WC run on GaAl2PAs2 (P3m1), neutral Al-on-As antisite (next to 3 Al and 1 Ga), under +1.5% of biaxial strain in the (0001) plane (on the ordered crystal's own axes), 24-atom cell finished: calculated electronic gap between occupied and empty levels = 0.000 eV
LDA run on trigonal ordered InSe₀.₇₅S₀.₂₅ (P3m1) finished: calculated electronic gap between occupied and empty levels = 0.148 eV
GGA-PBE run on rhombohedral Co₃GaSnS₂ (cobalt gallium tin sulfide) (R3̄m) finished: calculated electronic gap between occupied and empty levels = 0.036 eV
GGA-PBEsol run on trigonal Al₄Te₂SeS (P3m1), Ge_Al (site 2 of 4), 1 in 16 finished: calculated electronic gap between occupied and empty levels = 0.000 eV
GGA-PBE run on CeCuZnP2 (P3m1) finished: calculated electronic gap between occupied and empty levels = 0.000 eV
GGA-PBE run on Tl2MnGeTe4 (I-42m) finished: calculated electronic gap between occupied and empty levels = 0.036 eV
HSE06 run on MgGeN2 (P3m1), Bi substituting for Ge, under -0.5% of biaxial strain in the (0001) plane (on the ordered crystal's own axes), 1 in 9 finished: calculated electronic gap between occupied and empty levels = 0.407 eV
GGA-PBE run on tetragonal In₅AlN₆ (indium aluminum nitride) (P4̄m2), C_N (site 3 of 3), 16.7% C finished: calculated electronic gap between occupied and empty levels = 0.000 eV
PBE0@PBE run on willemite-II silicon nitride (I4̄3d), C_N, 1 in 16 finished: calculated electronic gap between occupied and empty levels = 2.977 eV, total magnetic moment per cell = 1 μ_B, highest spin magnetic moment among all atomic sites = 0.222 μ_B
GGA-PBEsol run on rhombohedral Ge₄Si₃ (R3m), V_Si⁰ (site 2 of 6), 42-atom cell finished: calculated electronic gap between occupied and empty levels = 0.000 eV
HSE06 run on platinum ditelluride (PtTe₂), P_Te in a sheet, 12.5% P finished: calculated electronic gap between occupied and empty levels = 0.111 eV, total magnetic moment per cell = 1 μ_B, highest spin magnetic moment among all atomic sites = 0.162 μ_B
GGA-PBEsol run on In6GaAlN8 (P3m1), neutral Ga interstitial, 32-atom cell finished: calculated electronic gap between occupied and empty levels = 0.000 eV
HSE06@PBE run on tsumoite (bismuth monotelluride), As_Bi (site 1 of 3), 1 in 18 finished: calculated electronic gap between occupied and empty levels = 0.114 eV
GGA-PBEsol run on rhombohedral PbCdSTe (R3m), As_Te, 7.69% As finished: calculated electronic gap between occupied and empty levels = 0.000 eV
GGA-PBE run on AuAlS2 (P63/mmc), Cd substituting for Au, 25% Cd finished: calculated electronic gap between occupied and empty levels = 0.000 eV
r²SCAN run on CdHg5S5Se (P3m1) finished: calculated electronic gap between occupied and empty levels = 0.000 eV